DFT results

r2SCAN gives Al3Sc (Pm-3m) (L12 structure, under a constant hydrostatic pressure of 4 GPa, in shear on (111) along [11-2], other stresses relaxed, stress and strain counted from the hydrostatic state) an enthalpy change on shearing to 19.8% strain at constant pressure of 117.5 meV atom⁻¹, an enthalpy change on shearing to 21% strain at constant pressure of 127.9 meV atom⁻¹, an enthalpy change on shearing to 22.8% strain at constant pressure of 142.2 meV atom⁻¹ and an enthalpy change on shearing to 24.5% strain at constant pressure of 155.9 meV atom⁻¹.